Calculated properties

crystal  space group  system  functional  remark  result
conversion of adsorbed CH₃CCCCH₂ and adsorbed oxygen into adsorbed CH₃CCCCH and adsorbed OH on Mo(110)  -  -  rev-vdW-DF2  -  C-H distance in the transition state (breaking bond) 1.52 Å; H-O distance in the transition state (forming bond) 1.26 Å; magnitude of the transition state's imaginary frequency (rigid slab) 1518 cm-1; net Bader charge on the adsorbate in the transition state -2.75 e; zero-point correction to the forward barrier -0.17 eV
non-crystalline HfO₂ with 6.7 F atoms per square nanometre  -  reaction Hf* + 4 F* + 3 HNMe2(g) → Hf vacancy + HfF(NMe2)3(g) + 3 HF(g) at a top Hf atom (originally bonded to 5 F and 1 O), cell area 1.19 nm²  rev-vdW-DF2//r2SCAN+rVV10  r2SCAN+rVV10 missed its lab check on which materials etch; one patch of a glass that a learned potential made; the surface is metastable, as it has a lower form  overall reaction energy per atom removed 6.71 eV
hydroxylated (101) face of α-cristobalite (SiO₂) bearing 4.9 Q³ silanols per nm²  -  etch step (*O)2SnF2 + HCl(g) → (*O)SnClF2 + *OH (HCl breaking the Sn-O back bond; once the site has reacted with 1 HF; Sn in place of the reacting Si atom; the site also has a dative bond to *OH), in-plane cell area of 1.63 nm²  rev-vdW-DF2//r2SCAN+rVV10  not checked against measurements; a lower adsorbed state, with the proton already passed, may exist  adsorption energy before reaction (negative if bound) -0.55 eV
amorphous InGaZnO4 (cooled at 270 K/ps)  -  Ga atom (bonded to 5 O; 2.41 Å from the defect) at interstitial H (charge -1; as a hydroxyl; nearest metals Zn at 2.4 Å, Ga at 2.4 Å, Ga at 2.8 Å, Ga at 3.4 Å and Ga at 3.6 Å)  LAK on r2SCAN geometries  such values missed their lab check; a learned potential made the glass; metals trap two of the electrons, and in HSE06 such forms are almost never as stable as charge +1; includes a lasting rearrangement of the glass  quadrupole coupling C_Q of ⁷¹Ga 19.7 MHz
NO adsorbed on Ru(0001) precovered with 1.9 (EtCp) per nm²  -  1.59 nm² cell  r2SCAN+rVV10//rev-vdW-DF2  the same calculation in rev-vdW-DF2 missed its lab check on clean surfaces  adsorption energy (negative if bound) -3.00 eV
HfZrO4  Pc  C on O's site, polar orthorhombic phase, Hf and Zr in alternate (001) planes, charge -2, on the O site with 2 Hf at 2.12 to 2.24 Å and 2 Zr at 2.15 to 2.26 Å  r²SCAN  -  Bader charge of Zr (one atom 4.5 Å from the defect's centre) 2.65 e
reaction RuF₂Cl₂(g) + e⁻ → RuFCl₂⁺(g) + F(g) + 2e⁻  -  -  B2GP-PLYP-D3(BJ)//ωB97X-D3(BJ)  not checked against measurements; a ground state's spin is unsure  thermochemical threshold energy at 0 K 12.82 eV
bulk NiCl2  R-3m  etch reaction NiCl2(s) + Hdmae(g) → NiCl(dmae)(g) + HCl(g) (dmae = 2-dimethylaminoethoxide)  r2SCAN+rVV10  -  overall reaction energy per atom removed 2.21 eV
cubic ZrN (zirconium(III) nitride)  Fm3̄m  substitutional sodium on the zirconium site  PBEsol on r2SCAN geometries  not checked against measurements  solution energy (against bulk Na and bulk Zr) 2.59 eV
bare cubic TaN(100), distorted  -  C atom (in C4F6; bonded to 2 F and 2 C; one of 2 alike) of reacted octafluorocyclobutane (split into C4F6 (on Ta) and 2 × F (on Ta)), coverage 0.65 per nm²  RPBE ΔSCF on r2SCAN+rVV10 geometries  its lab check passed, but had no case like this; the thin slab distorts; the surface is metastable, as it has a lower form; the slab is probably too thin, so it may be 0.4 eV off; other products may be lower  core-level C 1s binding energy (from the Fermi level, calibrated to one measured line) 290.63 eV
Cl-Si(100) surface (2×1, 1 Cl on each dimer atom)  -  etch step (*Si)2(*SiCl)Si• + SF6(g) → (*Si)2(*SiCl)SiF + SF5(g) (the dangling bond taking F from SF6), in-plane cell area of 1.18 nm²  r2SCAN+rVV10  not checked against measurements  adsorption energy before reaction (negative if bound) -0.23 eV; reaction energy (from the separated reactants to the separated products) -1.47 eV; reaction energy (from the separated reactants to the adsorbed products, before desorption) -1.76 eV; desorption energy of the gaseous product 0.29 eV
non-crystalline Al₂O₃ carrying 7.2 OH per nm² of surface  -  -  HSE06 ΔSCF on r2SCAN+rVV10 geometries  one small patch, and a learned potential made the glass; the surface is metastable, as it has a lower form  core-level O 1s binding energy (interior line, about 5 Å deep, from the vacuum level, calibrated to one measured line) 535.99 eV